Simulation summary

Compound & Space group & Case & Theory & Remark & Result \\
\hline
alpha-quartz SiO2 & P3221 & P on O's site, net spin 0 μB at charge +5 and 1 μB at charge +4 & DD-r2SCAN & it has rearranged away from the named sites; an unsure charge correction; one vibration describes it poorly; such values missed their lab check & mean number of phonons emitted (Huang–Rhys factor) on relaxing in charge state +5 from the charge +4 geometry 41; ħω_eff, charge state q = +5, along the +5/+4 configuration coordinate 41 meV; mean number of phonons emitted (Huang–Rhys factor) on relaxing in charge state +4 from the charge +5 geometry 130; ħω_eff, charge state q = +4, along the +5/+4 configuration coordinate 23 meV; PL FWHM (0 K, electron capture, initial charge +5) 0.67 eV; emission linewidth at 0 K for hole capture by the +4 charge state 0.53 eV \\
gaseous Ti(C5Me5) & - & name: (pentamethylcyclopentadienyl)titanium & B2GP-PLYP-D3(BJ)//ωB97X-D3(BJ) & not checked against measurements; a ground state's spin is unsure; spin-contaminated & EA_v 0.35 eV \\